| Crystal | Case | Method | Remark | Result |
|---|---|---|---|---|
| TiN(100) (clean surface) | reaction C2H3O2* + H2 → AcOH + H* at a full inhibitor layer of acetic acid (bound by AcOH → C2H3O2* + ½ H2; 5.6 per nm²), 1.78 nm² supercell, gas pressure 10 Pa | transition-state theory on r2SCAN+rVV10 | this method missed its lab check on layers' densities and losses | Arrhenius activation energy for product desorption into the gas phase at 250 °C 1.83 eV; log₁₀ of the Arrhenius prefactor for desorption of the gaseous reaction product, in s⁻¹, at 250 °C 17.9; log10 of the first-order rate constant for desorption of the gaseous product in s⁻¹ at 250 °C 0.4 |
| amorphous HfO2 with 6.7×10¹⁴ OH/cm² | reaction O-H* + ZrCl4 → O-ZrCl3* + HCl at a full inhibitor layer of aniline (bound by aniline + OH* → C6H6N* + H2O; 4.2 per nm²), less one molecule per cell,, 1.19 nm² supercell, gas pressure 10 Pa | transition-state theory on rev-vdW-DF2//r2SCAN+rVV10 | not checked against measurements; one patch of a glass that a learned potential made; with estimated vibrations | Arrhenius parameter Ea for the rate constant from the adsorbed state at 250 °C 1.12 eV; log10(k/s⁻¹) from the adsorbed state at 250 °C 2.3; log10 of the reverse rate constant in s⁻¹ at 250 °C 11.6; log10 of the reaction probability per surface collision at 250 °C -3.4 |
| methyl-functionalized amorphous SiO2 (model of SiOCH) with 2.8 Si-CH3/nm² and 1.4 OH/nm² | reaction O-H* + Cu(dmap)2 → O-Cu(dmap)* + Hdmap (Cu(dmap)2 = bis(1-dimethylamino-2-propoxo)copper), 1.45 nm² surface unit cell | r2SCAN+rVV10 | one patch of a glass that a learned potential made; the slab may have a lower form | Cu-O distance of the bond formed in the reaction, in the product geometry 1.80 angstrom |
| bare W(110) slab | tetraisopropoxohafnium adsorbed on a full inhibitor layer of aniline (bound by aniline → C6H6N* + ½ H2; 2.7 per nm²), less one molecule per cell,, 1.48 nm² surface unit cell | rev-vdW-DF2//r2SCAN+rVV10 | not checked against measurements | energy change on adsorption of the intact molecule (negative if bound) -0.98 eV |
| bare Ru(0001) slab | reaction [C5H6O2]H* + Ru(acac)2(CO)2 → [C5H6O2]Ru(acac)(CO)2* + Hacac (Ru(acac)2(CO)2 = bis(acetylacetonato)dicarbonylruthenium) at a full inhibitor layer of acetylacetone (enol) (bound by Hacac → C5H7O2* + ½ H2; 2.5 per nm²), 1.57 nm² surface unit cell | r2SCAN+rVV10 | not checked against measurements | reaction energy with the products still adsorbed, referenced to the separated reactants 0.93 eV |
| bare Cu(111) slab | reaction CoCp(CO)2 → Co(CO)2* + C5H5* (CoCp(CO)2 = dicarbonyl(cyclopentadienyl)cobalt) at a full inhibitor layer of aniline (bound by aniline → C6H6N* + ½ H2; 5.4 per nm²), less one molecule per cell,, 1.48 nm² surface unit cell | rev-vdW-DF2//r2SCAN+rVV10 | not checked against measurements; from a constrained structure, not a true saddle; the inhibitors move aside, over an unknown barrier | ETS relative to the separated reactants 3.05 eV; ETS − EIS, with the adsorbed state as initial state (IS) 3.46 eV; TS energy on the inhibited surface relative to that on the uninhibited surface, each at its best site 3.34 eV |